Simulation summary

When C12H12N2O8S (space group P-1) is calculated with r²SCAN+SOC, the energy separation of the spin-split valence bands is 0.00 meV, the k-linear spin-splitting coefficient of the valence band is 0.00 eV Å, the spin splitting ΔCB is 0.00 meV and the spin-splitting parameter α of the conduction band is 0.00 eV Å.
When Fe3Co2 (space group P4/mmm) is calculated with r2SCAN meta-GGA, the 3d-projected local density of states at the Fermi level per eV per iron atom is 0.34 and the 3d-projected local density of states at the Fermi level per eV per cobalt atom is 0.14.
We ran r2SCAN meta-GGA on cubic Mn3GaC (space group Pm-3m, cubic) and found that its abs(CQ) for Ga is 5.95 MHz, its highest zero-field quadrupole resonance frequency of the Ga nuclei is 2.98 MHz, its Vzz(C) is -0.52 ×10²¹ V/m² and its carbon electric field gradient (EFG) asymmetry parameter is 0.00.
We ran r2SCAN meta-GGA on monoclinic BaBi2B4O10 (space group P21/c, monoclinic) and found that its me* at 3° from c is 1.0 m0, its electron effective mass along the b axis is 1.0 m0 and its effective mass of electrons at an angle of 3° to the normal of the (100) plane is 5.5 m0.